First-principles data

RbAlF4 (space group Pmmn) | r²SCAN | ΔE relative to P4/mbm: -0.78 meV/atom
cubic cesium triiodogermanate (space group No. 221) | MACE-MPA-0 (machine-learned potential) | ΔE relative to P4/mbm: 0.00 meV/atom
D0c AlPt3 | MEAM (force field) | ΔE relative to P4/mbm: 0.00 meV/atom